a-GaZnO (Ga:Zn = 2:1), Ga atom (neighbours O at 1.88, 1.89 and 1.98 Å; H at 1.55 Å; nearest metal Ga at 3.02 Å; 1.55 Å from the defect) at interstitial H (charge -1; as H on metal; nearest metals Ga at 1.6 Å, Ga at 3.3 Å, Ga at 3.4 Å, Ga at 3.5 Å and Ga at 3.5 Å)
functional: r2SCAN ΔSCF
remark: not checked against measurements; a learned potential made the glass; usually not the lowest form at this charge; without the cell's charged background, about 0.2 eV higher per unit of positive charge
Ga 2p core-level binding energy shift relative to the Ga average in the defect-free film: 0.10 eV

a-InGaO (In:Ga = 1:1), Ga atom (neighbours O at 1.85, 1.85 and 1.92 Å; H at 1.54 Å; nearest metal In at 3.04 Å; 1.54 Å from the defect) at interstitial H (charge -1; as H on metal; nearest metals Ga at 1.5 Å, Ga at 2.6 Å, Ga at 2.9 Å, In at 2.9 Å and Ga at 3.0 Å)
functional: r2SCAN ΔSCF
remark: not checked against measurements; a learned potential made the glass; usually not the lowest form at this charge; includes a lasting rearrangement of the glass; without the cell's charged background, about 0.2 eV higher per unit of positive charge
Ga 2p core-level binding energy shift relative to the Ga average in the defect-free film: -0.41 eV

amorphous InGaZnO_x (In/Ga/Zn molar ratio 2/3/1), Ga atom (with a share of the trapped electrons; neighbours O at 1.93, 1.97, 2.04 and 2.25 Å; nearest metal Ga at 2.38 Å; 4.48 Å from the defect) at interstitial H (charge -1; as a hydroxyl; nearest metals Ga at 2.1 Å, Ga at 2.3 Å, In at 2.4 Å, Zn at 2.7 Å and Zn at 3.2 Å)
functional: HSE06 ΔSCF on r2SCAN geometries
remark: not checked against measurements; a learned potential made the glass; the structure isn't a minimum in HSE06; metals trap two of the electrons, and in HSE06 such forms are almost never as stable as charge +1; without the cell's charged background, about 0.2 eV higher per unit of positive charge
Ga 2p core-level binding energy shift relative to the Ga average in the defect-free film: -0.61 eV

a-InGaO (In:Ga = 1:5), Ga atom (neighbours O at 1.84, 1.85 and 1.89 Å; H at 1.57 Å; nearest metal Ga at 2.95 Å; 1.57 Å from the defect) at an O vacancy holding one H (charge -1; as H on metal; the missing O was bonded to 3 Ga; nearest metals Ga at 1.4 Å, Ga at 1.9 Å, Ga at 2.0 Å, Ga at 3.2 Å and Ga at 3.5 Å)
functional: LAK ΔSCF on r2SCAN geometries
remark: not checked against measurements; a learned potential made the glass; metals trap two of the electrons, and in HSE06 such forms are almost never as stable as charge +1; without the cell's charged background, about 0.2 eV higher per unit of positive charge
Ga 2p core-level binding energy shift relative to the Ga average in the defect-free film: -0.46 eV

a-InGaO (In:Ga = 1:2), Ga atom (neighbours O at 1.80, 1.83 and 2.02 Å; H at 1.55 Å; nearest metal In at 2.99 Å; 1.55 Å from the defect) at an O vacancy holding two H (charge 0; as two H on metals; the missing O was bonded to 2 Ga; nearest metals Ga at 1.7 Å, Ga at 1.9 Å, Ga at 2.6 Å, In at 3.4 Å and In at 3.5 Å)
functional: HSE06 ΔSCF on r2SCAN geometries
remark: not checked against measurements; a learned potential made the glass; includes a lasting rearrangement of the glass
Ga 2p core-level binding energy shift relative to the Ga average in the defect-free film: -0.09 eV

am-Ga2O3, Ga atom (with a share of the trapped electrons; neighbours O at 1.87, 1.96 and 1.98 Å; nearest metal Ga at 2.68 Å; 1.61 Å from the defect) at an O vacancy (charge 0; the missing O was bonded to 3 Ga; nearest metals Ga at 1.6 Å, Ga at 1.8 Å, Ga at 2.1 Å, Ga at 3.1 Å and Ga at 3.3 Å)
functional: HSE06 ΔSCF on r2SCAN geometries
remark: not checked against measurements; a learned potential made the glass
Ga 2p core-level binding energy shift relative to the Ga average in the defect-free film: -0.94 eV

amorphous InGaZnO_x (In/Ga/Zn molar ratio 3/2/1), Ga atom (with a share of the trapped electrons; neighbours O at 1.85, 1.90 and 1.91 Å; nearest metal Ga at 2.38 Å; 1.56 Å from the defect) at an O vacancy holding one H (charge -1; as H on metal; the missing O was bonded to 2 In and 2 Ga; nearest metals Ga at 1.6 Å, Ga at 1.7 Å, In at 2.5 Å, In at 2.9 Å and In at 3.5 Å)
functional: HSE06 ΔSCF on r2SCAN geometries
remark: not checked against measurements; a learned potential made the glass; metals trap two of the electrons, and in HSE06 such forms are almost never as stable as charge +1; includes a lasting rearrangement of the glass; without the cell's charged background, about 0.2 eV higher per unit of positive charge
Ga 2p core-level binding energy shift relative to the Ga average in the defect-free film: -0.65 eV

GaN(1-100)–SiO2 interface structure, Ga atom (bonded to 2 O at 1.78 to 2.12 Å and 2 N at 1.93 to 1.94 Å; 2.1 Å from the defect's centre; 0.6 Å into the GaN from the interface) at an N vacancy (charge +1; 0.6 Å into the GaN from the interface) in a stack
functional: PBEsol ΔSCF on HSE06 geometries
remark: atoms' shifts narrowly missed their lab check; one small model of the interface; atoms move off their sites
Ga 2p core-level shift (CLS) from the mean binding energy inside the GaN in the absence of the defect: 1.13 eV
initial-state contribution to the Ga 2p core-level shift relative to the mean line position inside defect-free GaN: 0.73 eV
ΔEB(Ga 2p), final-state component, referred to the average line inside the GaN in the defect-free structure: 0.40 eV